Calculated properties

Task: estimate the GGA-PBEsol result for a neutral Y-on-Sb antisite in YPd4Sb2 in P42/mnm (28-atom cell).
Answer: density of states within about 0.4 eV of the Fermi level 0.466 states/eV per atom

Task: estimate the HISS result for MgHfPd2 in Fm-3m.
Answer: density of states within about 0.4 eV of the Fermi level 0.473 states/eV per atom

Q: What does r2SCAN+rVV10 give for a neutral Pd vacancy (next to 8 Pd and 6 Sn) in Mn2Pd7Sn3 in I4/mmm (24-atom cell)?
A: The density of states within about 0.4 eV of the Fermi level is 0.414 states/eV per atom, the spin polarisation near the Fermi level is -8.71 %, the net spin moment of the cell is 17.69 μB and the largest spin moment on one atom is 4.287 μB.

Q: What does HSE give for a neutral missing vanadium atom in Cr1 Mo1 V2 in Fm-3m (32-site supercell)?
A: The density of states within about 0.4 eV of the Fermi level is 0.685 states/eV per atom.

Q: What does LDA give for a neutral missing In atom (8-fold site) in Ag7 In6 in R-3m (26-site supercell)?
A: The density of states within about 0.4 eV of the Fermi level is 0.354 states/eV per atom.

Q: What does r²SCAN give for a neutral O interstitial defect in Fe1 P1 Pd1 Pt4 in P4/mmm (28-site supercell) (remark: not the ground state)?
A: The density of states within about 0.4 eV of the Fermi level is 0.494 states/eV per atom, the spin polarisation near the Fermi level is -32.96 %, the net spin moment of the cell is 18.19 μB and the largest spin moment on one atom is 3.603 μB.

Task: estimate the GGA-PBEsol result for Si2 Ti1 Zr2 in P4/mbm.
Answer: density of states within about 0.4 eV of the Fermi level 0.844 states/eV per atom and energy of mixing from Ti3Si2 and Zr3Si2 in the P4/mbm structure -1.483 meV/atom

Q: What does GGA-PBEsol give for Ag4 Bi1 In2 Sb1 in Amm2?
A: The density of states within about 0.4 eV of the Fermi level is 0.347 states/eV per atom.